BaTe3 (P-421m) by r²SCAN+rVV10 → net magnetization 0.00 Bohr magnetons per atom
Gd3Ga2 (P4/mbm) by DFT (r2SCAN) → density 7.80 g/cm³, E_hull (compound itself excluded from the hull) 24 meV atom⁻¹, cohesive energy Ec 4.11 eV per atom, density of states at the Fermi energy 0.63 per eV per atom